First-principles data

compound & functional & shortest interatomic distance to Ti at the equilibrium adsorption site (lowest in energy) [angstrom] & adsorption height at the most stable site, measured from the clean surface's topmost atom [angstrom] & Bader charge at the most stable site [e] & abs(m$_{s}$) of the adatom from Hirshfeld partitioning, lowest-energy adsorption site [Bohr magnetons] \\
\hline
single zinc adatom on a bare TiC(100) surface & r2SCAN+rVV10 & 2.80 & 2.72 & 0.02 & 0.00 \\